Calculated properties

r2SCAN + spin-orbit coupling run on KBBr4 [Pmn21] finished: band gap E_g including spin-orbit coupling (r2SCAN) = 5.12 eV